Computed values

Formula; Symmetry; Method; G [GPa]; Modulus of elasticity [GPa]; Poisson ratio (ν); Calculated density [g cm⁻³]; Bulk modulus [GPa]; Elastic anisotropy (universal index); experimental value
BaAg₂InGe; Imm2; DFT (r2SCAN); 24.0; 62.7; 0.31; 7.21; 53.6; 0.64; -
Ba₂SrIn₂Sb₄; C2/m; r2SCAN+rVV10; 16.6; 42.9; 0.29; 5.67; 33.9; 0.49; -
MgHfRhGa; F4̄3m; DFT (r2SCAN); 41.2; 112; 0.36; 9.33; 130; 2.0; -
ZrFe₄Ge₆; I4̄2m; DFT (r2SCAN); 88.9; 214; 0.21; 7.66; 121; 0.14; -
Sr₂RhNbO₆; R3̄; DFT (r2SCAN); 53.3; 146; 0.37; 6.20; 184; 0.70; -
C10H24AlN3; P-1; r2SCAN+rVV10; 5.6; 14.5; 0.30; 1.20; 11.4; 1.9; -
CuTi₃S₆; R3̄; DFT (r2SCAN); 39.8; 100; 0.26; 3.75; 67.5; 1.4; -
Ag₂AuF; P4/mmm; DFT (r2SCAN); 12.5; 36.2; 0.45; 11.7; 115; 7.8; -
Ca₂MgZn₄Al₃; P4̄m2; DFT (r2SCAN); 25.9; 67.7; 0.30; 3.70; 57.6; 0.39; -
Sm(NO₃)₃·6H₂O; P1̄; r2SCAN+rVV10; 6.9; 18.7; 0.36; 2.52; 19.9; 3.0; density 2.375 g/cm³
MgCu₄Au₅; P4/mmm; DFT (r2SCAN); 24.5; 69.2; 0.42; 13.9; 137; 37; -
Y₂RuIr₃P₄; P4̄m2; DFT (r2SCAN); 79.9; 211; 0.32; 10.2; 198; 0.18; -
MgGaAlF₆; P312; DFT (r2SCAN); 16.7; 44.6; 0.34; 3.08; 40.3; 1.6; -
Ca₂ZnGe; P2₁/m; DFT (r2SCAN); 32.6; 78.4; 0.20; 3.63; 42.8; 0.51; -
LaCuNb₂O₇Br; P4/mmm; DFT (r2SCAN); 57.4; 154; 0.34; 5.43; 154; 1.0; -
barium dititanate (BaTi₂O₅); Pnma; DFT (r2SCAN); 55.5; 142; 0.28; 4.72; 99.9; 0.85; BaTi2O5 (monoclinic, C2): density 5.2 g/cm³ (single crystal)